First-principles data

Calculations on the nearest metal to an H on metal at interstitial H (charge -1) in underdense amorphous InGaZnO$_{4}$ of density 5.24 g/cm³ with LAK ΔSCF on r2SCAN geometries (remark: not checked against measurements; a learned potential made the glass; most sites probably have a lower form) yield a 1σ of the Ga 2p CLS (N = 10 sites with Ga as that atom) of 0.26 eV. With HSE06 ΔSCF on r2SCAN geometries, we obtain for the metal atom (of those within 4 Å) whose 1s level changes most at interstitial H (charge +1) in a-InGaZnO (In:Ga:Zn = 2:2:1) (remark: not checked against measurements; a learned potential made the glass; some sites include a lasting rearrangement of the glass) a 1σ of the Ga 2p CLS (N = 11 sites with Ga as that atom) of 0.32 eV, a 1σ of the In 3d CLS (N = 11 sites with In as that atom) of 0.33 eV and a 1σ of the Zn 2p CLS (N = 10 sites with Zn as that atom) of 0.31 eV. Calculations on the nearest metal to an H on metal at an O vacancy holding one H (charge +1) in amorphous Ga2O3 with LAK ΔSCF on r2SCAN geometries (remark: not checked against measurements; a learned potential made the glass; some sites include a lasting rearrangement of the glass) yield a 1σ of the Ga 2p CLS (N = 12 sites with Ga as that atom) of 0.26 eV. Calculations on the nearest metal to an H on metal at an O vacancy holding one H (charge -1; with two electrons trapped on metals) in a-InGaO (In:Ga = 1:2) with LAK ΔSCF on r2SCAN geometries (remark: not checked against measurements; a learned potential made the glass; some sites may ionize in a larger cell; most sites are probably less stable than at charge +1) yield a 1σ of the Ga 2p CLS (N = 4 sites with Ga as that atom) of 0.34 eV. Calculations on the metal atom (of those within 4 Å) whose 1s level changes most at an O vacancy (charge +2) in a-InGaO (In:Ga = 1:5) with r2SCAN ΔSCF (remark: not checked against measurements; a learned potential made the glass; some sites include a lasting rearrangement of the glass) yield a 1σ of the Ga 2p CLS (N = 6 sites with Ga as that atom) of 0.27 eV. With LAK ΔSCF on r2SCAN geometries, we obtain for the nearest metal to an H on metal at an O vacancy holding one H (charge +1) in amorphous In-Ga-Zn oxide (In:Ga:Zn = 2:1:2) (remark: not checked against measurements; a learned potential made the glass) a 1σ of the Ga 2p CLS (N = 6 sites with Ga as that atom) of 0.12 eV. Calculations on a metal with a share of the trapped electrons at interstitial H (charge -1; with two electrons trapped on metals) in a-InGaO (In:Ga = 3:1) with HSE06 ΔSCF on r2SCAN geometries (remark: not checked against measurements; a learned potential made the glass; some sites may ionize in a larger cell; some sites include a lasting rearrangement of the glass; most sites are probably less stable than at charge +1) yield a 1σ of the Ga 2p CLS (N = 4 sites with Ga as that atom) of 0.28 eV. Calculations on the nearest metal to an H on metal at an O vacancy holding one H (charge -1; with two electrons trapped on metals) in a-InGaZnO (In:Ga:Zn = 5:1:6) with HSE06 ΔSCF on r2SCAN geometries (remark: not checked against measurements; a learned potential made the glass; most sites may ionize in a larger cell; some sites aren't minima in HSE06; some sites include a lasting rearrangement of the glass; most sites are probably less stable than at charge +1) yield a 1σ of the Ga 2p CLS (N = 4 sites with Ga as that atom) of 0.31 eV. With HSE06 ΔSCF on r2SCAN geometries, we obtain for a metal with a share of the trapped electrons at an O vacancy holding one H (charge -1; with two electrons trapped on metals) in a-InGaZnO (In:Ga:Zn = 4:1:1) (remark: not checked against measurements; a learned potential made the glass; some sites may ionize in a larger cell; some sites aren't minima in HSE06; some sites include a lasting rearrangement of the glass; most sites are probably less stable than at charge +1) a 1σ of the Ga 2p CLS (N = 4 sites with Ga as that atom) of 0.27 eV.